Computed values

- Na₃Fe₂SnO₆ in C2, #5: r2SCAN+U magnetic moment 0.00 Bohr magnetons per atom
- HfPd₂ in Cmcm, #63: DFT (r2SCAN) CIELAB lightness L* 74, a* coordinate in CIELAB color space 1, CIELAB b* 3, chroma C* 3
- Cu13Zn3 in P-6m2: DFT (r2SCAN) worst-axis resistivity scaling figure of merit ρ0 × λ 8.86 ×10⁻¹⁶ Ω m²
- Ti₂Al₆Si in C2/m, #12: DFT (r2SCAN) 44 component of the elastic stiffness tensor in Voigt notation 94.3 GPa, 55 component of the elastic stiffness tensor in Voigt notation 79.0 GPa, 66 component of the elastic stiffness tensor in Voigt notation 75.6 GPa, 15 component of the elastic stiffness tensor in Voigt notation 1.3 GPa, 25 component of the elastic stiffness tensor in Voigt notation -4.7 GPa, 35 component of the elastic stiffness tensor in Voigt notation 15.8 GPa
- Ca2Ir2In in Immm: DFT (r2SCAN) 11 component of the elastic stiffness tensor in Voigt notation 169 GPa, 12 component of the elastic stiffness tensor in Voigt notation 99.1 GPa, 13 component of the elastic stiffness tensor in Voigt notation 53.0 GPa, 22 component of the elastic stiffness tensor in Voigt notation 187 GPa, 23 component of the elastic stiffness tensor in Voigt notation 41.6 GPa, 33 component of the elastic stiffness tensor in Voigt notation 114 GPa
- CaYPd₂P₂ in P3̄m1, #164: DFT (r2SCAN) imaginary part of the interband dielectric function at 0.5 eV 15, imaginary part of the interband dielectric function at 0.75 eV 15, imaginary part of the interband dielectric function at 1 eV 7.0, imaginary part of the interband dielectric function at 1.25 eV 9.1, imaginary part of the interband dielectric function at 1.5 eV 14, imaginary part of the interband dielectric function at 2 eV 15
- Tl₂BaSn₂Se₄ in C2/m, #12: r2SCAN+rVV10 tin electric field gradient (Vzz) -9.90 ×10²¹ V/m², Sn-site field-gradient asymmetry parameter 0.01
- Na₂PtTe₂ in Cmc2₁, #36: DFT (r2SCAN) non-SOC r2SCAN band gap 0.96 eV
- AgNiF3 in R-3c: r2SCAN+U density 6.10 g/cm3
- La(SH)S in P2₁/m, #11: r2SCAN+SOC spin splitting of the valence band 0.00 meV, α (VB spin splitting) 0.00 eV Å, conduction band spin-splitting energy 0.00 meV, conduction-band spin-splitting coefficient α 0.00 eV Å
- Lu₂TiO₅ in Pnma, #62: DFT (r2SCAN) E_form -3.68 eV/atom
- Ba₃SiO₅ in P4̄3m, #215: DFT (r2SCAN) CBM effective mass 0.45 m0